| crystal | space group | case | method | remark | transverse Lorentz-force magnetoresistance Δρ/ρ (mean over three axes, B × MFP = 100 T nm) [%] | transverse Lorentz-force magnetoresistance Δρ/ρ (mean over three axes, B × MFP = 1000 T nm) [%] | ordinary (orbital) longitudinal magnetoresistance averaged over three axes at a field–mean-free-path product of 100 T nm [%] | ordinary (orbital) longitudinal magnetoresistance averaged over three axes at a field–mean-free-path product of 1000 T nm [%] |
|---|---|---|---|---|---|---|---|---|
| V<sub>3</sub>B<sub>4</sub> | Immm | r2SCAN-optimized geometry with lattice parameters a < b < c | r²SCAN + Boltzmann transport with a constant mean free path | not checked against measurements | 1.3 | 34 | 0.74 | 17 |
| Tl<sub>3</sub>Ca<sub>7</sub>N<sub>2</sub> | Cmmm | r2SCAN-relaxed structure, c < a < b | HSE06 + Boltzmann transport with a constant mean free path | not checked against measurements | 3.0 | 51 | 0.71 | 6.9 |
| Hg<sub>3</sub>Y | P6<sub>3</sub>/mmc | geometry optimized at the r²SCAN level | HSE06 + Boltzmann transport with a constant mean free path | not checked against measurements | 2.2 | 61 | 0.96 | 19 |
| NiAs-type LaI | - | geometry optimized at the r²SCAN level | PBEsol + Boltzmann transport with a constant mean free path | not checked against measurements; the structure isn't fully relaxed; without dispersion, so weakly bound layers or chains may lie too far apart | 3.2 | 120 | 0.99 | 18 |
| CrB-type CaSi | Cmcm | r2SCAN-relaxed structure, c < a < b | HSE06 + Boltzmann transport with a constant mean free path | not checked against measurements | 0.68 | 38 | 0.26 | 9.3 |
| HgPt<sub>5</sub>P | P4/mmm | geometry optimized at the r²SCAN level | LAK + Boltzmann transport with a constant mean free path | not checked against measurements | 1.9 | 40 | 0.65 | 13 |
| SnRhLa | P-62m | geometry optimized at the r²SCAN level | r²SCAN+SOC + Boltzmann transport with a constant mean free path | not checked against measurements | 2.6 | 61 | 1.4 | 29 |
| IrGa2 | Cmcm | r2SCAN structure, axes a < c < b | PBEsol + Boltzmann transport with a constant mean free path | not checked against measurements | 0.66 | 25 | 0.27 | 8.4 |
| SrPdCd2 | Cmcm | r2SCAN structure, axes a < c < b | HSE06 + Boltzmann transport with a constant mean free path | not checked against measurements | 2.7 | 63 | 1.2 | 20 |
| CoTe2 | P-3m1 | r2SCAN structure | r²SCAN + Boltzmann transport with a constant mean free path | not checked against measurements; without dispersion, so weakly bound layers or chains may lie too far apart | 0.30 | 15 | 0.24 | 12 |
| Mo<sub>3</sub>BaSe<sub>3</sub> | P6<sub>3</sub>/m | geometry optimized at the r²SCAN level | HSE06 + Boltzmann transport with a constant mean free path | not checked against measurements | 2.2 | 86 | 0.69 | 19 |
| Cs | Fm-3m | r2SCAN structure | PBEsol + Boltzmann transport with a constant mean free path | not checked against measurements | 0.11 | 3.7 | 0.18 | 5.2 |